Within r2SCAN+rVV10, rhombohedral In13K3As10 [R3m] is found to have a density of 5.17 g/cm³, an energy above competing phases of 71 meV/atom and a cohesive energy of 2.93 eV/atom.

cubic double perovskite strontium aluminum tantalate (wavelength: 589) was studied in HSE06 with independent particles, at 589 nm, where its refractive index at 589 nm, if that lies below the direct gap, on HSE06's bands equals 1.98 and its birefringence at 589 nm, if that lies below the direct gap, on HSE06's bands equals 0.000.

Within r2SCAN+D4, Li2S [P63/mmc] is found to have a shear modulus of 26 GPa and a Young's modulus of 65 GPa.

Within DFT (r2SCAN), monoclinic KTeOF3 [P2_1] is found to have a net moment of 0.0 μB per atom.